{"compound": "O in place of one Ti atom 2.2 Å below the TiN(100) surface", "system": "O shifts off the site during geometry optimization", "method": "r2SCAN+rVV10 on rescaled rev-vdW-DF2 geometries", "remark": "the same calculation in rev-vdW-DF2 missed its lab check on pure metals; run without spin, though it may be magnetic; reference state: run without spin, though it may be magnetic", "segregation energy ΔE_seg referenced to a like site 4.2 Å beneath the surface (negative values favour this site) [eV]": -1.30}
{"compound": "Si", "space_group": "Fd-3m", "system": "In on Si's site at the extrinsic stacking fault on (111), charge -1", "method": "r2SCAN (VASP)", "remark": "not checked against measurements", "segregation energy at the site closest to the fault plane (negative = bound) [eV]": -0.031, "segregation energy at the lowest-energy site near the fault (negative = bound) [eV]": -0.073}
{"compound": "GaN", "space_group": "No. 186", "system": "N-site Sn at an IDB* on the (10-10) plane, net charge -1 e", "method": "HSE06 on r2SCAN geometries", "remark": "not checked against measurements", "segregation energy at the site closest to the fault plane (negative = bound) [eV]": 0.217, "segregation energy at the lowest-energy site near the fault (negative = bound) [eV]": -0.016}
{"compound": "Ru", "space_group": "No. 225", "system": "Ru-site Li at the (111) ISF", "method": "r2SCAN (VASP)", "remark": "not checked against measurements", "segregation energy at the site closest to the fault plane (negative = bound) [eV]": 0.170, "segregation energy at the lowest-energy site near the fault (negative = bound) [eV]": -0.103}
{"compound": "InN", "space_group": "No. 186", "system": "P_N at the (0001) I1 stacking fault, net charge 0 e", "method": "r2SCAN", "remark": "not checked against measurements", "segregation energy at the site closest to the fault plane (negative = bound) [eV]": -0.076, "Δγ per 1% of sites (dilute random solution estimate) [mJ/m²]": -0.9}
{"compound": "CdSe", "space_group": "No. 186", "system": "Be substituting for Cd at the I2 intrinsic stacking fault on (0001), net charge 0 e", "method": "r2SCAN (VASP)", "remark": "not checked against measurements", "segregation energy at the site closest to the fault plane (negative = bound) [eV]": -0.009, "segregation energy at the lowest-energy site near the fault (negative = bound) [eV]": -0.019, "change in the fault energy per 1% of sites (of the Cd sites, estimated for a dilute random solution) [mJ/m²]": -0.3}
{"compound": "Al-terminated RuAl(100) slab with one Ru atom substituted for Al in its uppermost atomic plane", "method": "BEEF-vdW on rescaled rev-vdW-DF2 geometries", "remark": "the same calculation in rev-vdW-DF2 missed its lab check on pure metals; magnetic, but relaxed without spin; reference state: magnetic, but relaxed without spin", "segregation energy ΔE_seg referenced to a like site 5.8 Å beneath the surface (negative values favour this site) [eV]": 0.32}
{"compound": "Mo", "space_group": "No. 229", "system": "Re substituting for Mo at the (112) coherent twin boundary", "method": "r2SCAN", "remark": "not checked against measurements", "segregation energy at the site closest to the fault plane (negative = bound) [eV]": -0.136, "segregation energy at the lowest-energy site near the fault (negative = bound) [eV]": -0.141}
{"compound": "SiC", "space_group": "No. 186", "system": "antimony occupying the silicon site at a single Shockley fault with (3,1) stacking on the (0001) plane, 4H polytype, Zhdanov stacking sequence running towards the silicon face, in the +1 charge state", "method": "HSE06 on r2SCAN geometries (VASP)", "remark": "not checked against measurements; uncertain by about 0.005 eV from the potential step across the fault", "segregation energy (on the site nearest the fault plane, negative if bound, from the bulk's hexagonal site, from the side of the polar fault on which the guest's energy is lower) [eV]": 0.057, "segregation energy (on the lowest site near the fault, negative if bound, from the bulk's hexagonal site, from the side of the polar fault on which the guest's energy is lower) [eV]": 0.024}
{"compound": "ZnO", "space_group": "No. 186", "system": "Ga_Zn at the (0001) I1 stacking fault, net charge +1 e", "method": "PBEsol on r2SCAN geometries", "remark": "not checked against measurements", "dopant segregation energy at the site closest to the fault plane, taken from the side of the polar fault with the lower dopant energy, negative values meaning segregation is favored [eV]": 0.027, "dopant segregation energy at the most favorable site near the fault, taken from the side of the polar fault with the lower dopant energy, negative values meaning segregation is favored [eV]": 0.004}
{"compound": "ZnSe", "space_group": "F-43m", "system": "As on Se's site at the coherent twin boundary on (111), a rotation twin, charge -1", "method": "HSE06 on r2SCAN geometries", "remark": "not checked against measurements", "dopant segregation energy at the site closest to the fault plane, taken from the side of the polar fault with the lower dopant energy, negative values meaning segregation is favored [eV]": 0.017, "dopant segregation energy at the most favorable site near the fault, taken from the side of the polar fault with the lower dopant energy, negative values meaning segregation is favored [eV]": 0.004}
{"compound": "ZnTe", "space_group": "F-43m", "system": "In on Zn's site at the intrinsic stacking fault on (111), charge +1", "method": "HSE06 on r2SCAN geometries", "remark": "not checked against measurements", "dopant segregation energy at the site closest to the fault plane, taken from the side of the polar fault with the lower dopant energy, negative values meaning segregation is favored [eV]": -0.007}
{"compound": "C in place of one W atom 3.1 Å below the Si-terminated tetragonal WSi2(112) surface", "system": "C relaxes off the site", "method": "r2SCAN+rVV10 on rescaled rev-vdW-DF2 geometries", "remark": "the same calculation in rev-vdW-DF2 missed its lab check on pure metals; a host atom moved far off its site; metastable, as a structure with a displaced host atom lies lower; reference state: metastable, as a structure with a displaced host atom lies lower", "segregation energy ΔE_seg referenced to a like site 5.1 Å beneath the surface (negative values favour this site) [eV]": -1.01}
{"compound": "AlN", "space_group": "No. 186", "system": "Sc substituting for Al at a prismatic stacking fault (PSF) on (11-20), displacement vector 1/2[1-101], charge state 0", "method": "r2SCAN", "remark": "not checked against measurements", "segregation energy at the site closest to the fault plane (negative = bound) [eV]": -0.268}
{"compound": "TiSi2", "space_group": "Fddd", "system": "Al on Ti's site at the stacking fault on (001), with a shift of 1/4[110], axes b < a < c", "method": "RPBE on r2SCAN geometries", "remark": "not checked against measurements", "segregation energy at the site closest to the fault plane (negative = bound) [eV]": -0.175}
{"compound": "CdTe", "space_group": "No. 216", "system": "I substituting for Te at the (111) coherent twin boundary, rotation-type twin, total supercell charge +1", "method": "PBEsol on r2SCAN geometries", "remark": "not checked against measurements", "dopant segregation energy at the site closest to the fault plane, taken from the side of the polar fault with the lower dopant energy, negative values meaning segregation is favored [eV]": -0.007}
{"compound": "Au", "space_group": "No. 225", "system": "Cr substituting for Au at the (111) coherent twin boundary", "method": "RPBE on r2SCAN geometries", "remark": "not checked against measurements", "segregation energy at the site closest to the fault plane (negative = bound) [eV]": 0.026, "segregation energy at the lowest-energy site near the fault (negative = bound) [eV]": 0.007}
{"compound": "Co/Si-terminated CoSi(100) with one Co atom 0.9 Å below the surface replaced by C", "system": "C shifts off the site during geometry optimization", "method": "r2SCAN+rVV10 on rescaled rev-vdW-DF2 geometries", "remark": "the same calculation in rev-vdW-DF2 missed its lab check on pure metals; the slab may have a lower magnetic state; reference state: run without spin, though it may be magnetic", "segregation energy ΔE_seg referenced to a like site 4.3 Å beneath the surface (negative values favour this site) [eV]": -1.71}
{"compound": "single Ti-for-Si substitution 3.1 Å beneath the terminating Ni layer of δ-Ni2Si(100)", "system": "lattice constants ordered b < a < c", "method": "BEEF-vdW on rescaled rev-vdW-DF2 geometries", "remark": "the same calculation in rev-vdW-DF2 missed its lab check on pure metals", "segregation energy ΔE_seg referenced to a like site 3.5 Å beneath the surface (negative values favour this site) [eV]": -0.06}
{"compound": "S substituting for one Rh atom 2.2 Å beneath the stepped Rh(211) surface", "system": "S shifts off the site during geometry optimization", "method": "rev-vdW-DF2", "remark": "this method missed its lab check on pure metals; metastable, as the impurity lies over 1 eV lower away from the site; reference state: run without spin, though it may be magnetic", "segregation energy ΔE_seg referenced to a like site 4.5 Å beneath the surface (negative values favour this site) [eV]": -0.62}
{"compound": "GaP", "space_group": "No. 216", "system": "Zn substituting for Ga at the (110) antiphase boundary, after a lateral shift from the ideal structure, charge state -1", "method": "HSE06 on r2SCAN geometries (VASP)", "remark": "not checked against measurements; the reference site may not be converged", "segregation energy at the site closest to the fault plane (negative = bound) [eV]": 0.273, "segregation energy at the lowest-energy site near the fault (negative = bound) [eV]": -0.078}
{"compound": "Zr", "space_group": "No. 194", "system": "Ca substituting for Zr at the I2 intrinsic stacking fault on (0001)", "method": "r2SCAN", "remark": "not checked against measurements; the reference site may not be converged", "segregation energy at the site closest to the fault plane (negative = bound) [eV]": 0.018, "segregation energy at the lowest-energy site near the fault (negative = bound) [eV]": -0.009}
{"compound": "ScAl3", "space_group": "No. 221", "system": "Ta substituting for Sc at the (111) coherent twin boundary, twinned by reflection", "method": "RPBE on rescaled r2SCAN geometries (VASP)", "remark": "not checked against measurements; the reference site may not be converged", "segregation energy at the site closest to the fault plane (negative = bound) [eV]": 0.077, "segregation energy at the lowest-energy site near the fault (negative = bound) [eV]": 0.008}
{"compound": "Ti in place of one Si atom in the top plane of the Si-terminated IrSi(011) surface", "system": "axes b < a < c", "method": "BEEF-vdW on rescaled rev-vdW-DF2 geometries", "remark": "the same calculation in rev-vdW-DF2 missed its lab check on pure metals; reference state: a whole plane shifted sideways, so it may depend on the slab's size", "segregation energy ΔE_seg referenced to a like site 4.5 Å beneath the surface (negative values favour this site) [eV]": -0.15}
{"compound": "CoAl(110) slab with one Ta atom substituted at the Co site 0.2 Å below its Al/Co-terminated surface", "method": "rev-vdW-DF2", "remark": "this method missed its lab check on pure metals; reference state: run without spin, though it may be magnetic", "segregation energy ΔE_seg referenced to a like site 4.1 Å beneath the surface (negative values favour this site) [eV]": -1.34}
{"compound": "AlNi", "space_group": "No. 221", "system": "Ru substituting for Al at the (110) antiphase boundary, displacement vector 1/2[1-11], after lateral displacement from the ideal structure", "method": "RPBE on r2SCAN geometries", "remark": "not checked against measurements; the reference site may not be converged", "segregation energy at the site closest to the fault plane (negative = bound) [eV]": -0.371}
{"compound": "Os", "space_group": "No. 194", "system": "helium interstitial at the I2 intrinsic stacking fault on the (0001) plane", "method": "r2SCAN", "remark": "not checked against measurements", "segregation energy at the lowest-energy site in the fault (negative = bound) [eV]": -0.529}
{"compound": "W", "space_group": "No. 229", "system": "W-site Ga at the energy barrier top for 1/2[1-11] shear on (110)", "method": "RPBE on r2SCAN geometries", "remark": "not checked against measurements", "segregation energy at the site closest to the fault plane (negative = bound) [eV]": -0.739}
{"compound": "Pt", "space_group": "No. 225", "system": "Sb substituting for Pt at the (111) coherent twin boundary", "method": "PBEsol on r2SCAN geometries", "remark": "not checked against measurements", "segregation energy at the site closest to the fault plane (negative = bound) [eV]": -0.094}
{"compound": "AlRh", "space_group": "No. 221", "system": "Fe substituting for Al at the (110) antiphase boundary, displacement vector 1/2[1-11], after lateral displacement from the ideal structure", "method": "RPBE on r2SCAN geometries", "remark": "not checked against measurements", "segregation energy at the site closest to the fault plane (negative = bound) [eV]": 0.086}
{"compound": "BN", "space_group": "No. 216", "system": "As substituting for N at the (111) coherent twin boundary, rotation-type twin, total supercell charge 0", "method": "PBEsol on r2SCAN geometries", "remark": "not checked against measurements", "segregation energy at the site closest to the fault plane (negative = bound) [eV]": -0.180}
{"compound": "Sb in place of one Ti atom in the top plane of the Ti(0001) surface", "method": "RPBE on rescaled rev-vdW-DF2 geometries", "remark": "the same calculation in rev-vdW-DF2 missed its lab check on pure metals; magnetic, but relaxed without spin; reference state: magnetic, but relaxed without spin", "segregation energy ΔE_seg referenced to a like site 4.5 Å beneath the surface (negative values favour this site) [eV]": -1.58}